Crystal	Space group	Functional	V/N [Å^3/atom]
F2HLi	I-4m2	DFT (r2SCAN)	10.4